Simulation summary

crystal & space group & method & energy of mixing from ZnSe and CdSe in the F-43m structure [meV/atom] \\
\hline
cubic ZnCd3Se4 & P-43m & PET-OMAD-S+D3(BJ) (machine-learned potential) & 6.692 \\